Within r2SCAN+rVV10, the reaction O-H* + Mg(EtCp)2 → O-Mg(EtCp)* + EtCpH (first ligand exchange) on hydroxylated α-Al₂O₃ (0001) with a bridging OH density of 15.3 nm⁻² (1.37 nm² cell) is found to have a length of the new Mg-O bond in the product of 1.91 Å.